PBEsol gives calcium hydride (CaH₂) (Fm3̄m) a bulk modulus of 46 GPa.

EAM (force field) predicts that CoNiAg₂Cu₄ (P4/mmm) (periodic 1/1 multilayer) (remark: not the ground state) has a bulk modulus of 118 GPa.

PET-OMAD-S (machine-learned potential) gives ZrTi2VSi4 (Pmmm) a bulk modulus of 136 GPa.

SevenNet-0 (machine-learned potential) predicts that Cd₂ZnSeSTe (Pmm2) (periodic 1/1 multilayer) has a bulk modulus of 44 GPa.

SevenNet-l3i5 (machine-learned potential) predicts that Cu2ScGaO4 (P-6m2) (2 + 2 superlattice) has a bulk modulus of 144 GPa.

MACE-MPA-0 (machine-learned potential) gives InScGaAlO₆ (R3) (periodic 1/1 multilayer) a bulk modulus of 183 GPa.

PET-OMat-S (machine-learned potential) predicts that ordered NiGe₀.₅Si₀.₅ (Pmc2₁) has a bulk modulus of 148 GPa.

PET-MAD-S 1.6+D3(BJ) (machine-learned potential) gives SiGeTeS₃ (P2) (periodic 2/2 multilayer) a bulk modulus of 27 GPa.

EAM (force field) gives TaAlAg2 (Pccm) (2 + 2 superlattice) (remark: doubtful: it relaxed to a cell whose proportions differ from the given one's by over 8%) a bulk modulus of 98 GPa.

PET-OMAD-S (machine-learned potential) gives TaNbTiCN₂ (Pm) (periodic 1/1 multilayer) a bulk modulus of 254 GPa.

MACE-MPA-0 (machine-learned potential) gives InAlNSb (P3m1) a bulk modulus of 60 GPa.

EAM (force field) predicts that PtNi₂Cu (P3m1) has a bulk modulus of 156 GPa.